aluminum gallium titanium oxide AlGa3TiO8 (No. 8), at 10 gigapascals; r²SCAN; average volume per atom 10.2 Å³ per atom
ordered GaSe0.5S0.5 (No. 160); SCAN+rVV10 (remark: doubtful: it relaxed to a cell whose proportions differ from the given one's by over 8%); average volume per atom 21.1 Å³ per atom